Computed values

## In(OH)(H2O)5²⁺ (aq), octahedral, singlet
B3LYP-D4/C-PCM with no outer waters results
In–OH bond length: 2.044 Å
shortest In–Ow bond distance: 2.224 Å
length of the longest indium–water bond: 2.253 Å